DFT results

Ta2Si in I4/mcm, partner: MgO(001) | r²SCAN | work of adhesion to MgO(001) by r2SCAN: 1.09 J/m²
V3B in Cmcm, partner: MgO(001), face: (0 1 0) | r²SCAN | work of adhesion to MgO(001) by r2SCAN: 2.31 J/m² | wetting ratio with MgO(001) by r2SCAN: 0.42 | energy of the interface with MgO(001) by r2SCAN: 1.55 J/m²
CoNi3 in Pmma, partner: MgO(001) | r²SCAN | work of adhesion to MgO(001) by r2SCAN: 1.70 J/m² | wetting ratio with MgO(001) by r2SCAN: 0.34